Simulation summary

Task: estimate the r²SCAN result for Rh (fcc) sigma-9 (114)[1-10] symmetric tilt boundary containing Ti (substituting on the most open Rh site, one solute atom per 1.23 nm²) (remark: this method missed its lab check).
Answer: segregation energy from a substitutional site in bulk Rh (negative if bound) -0.30 eV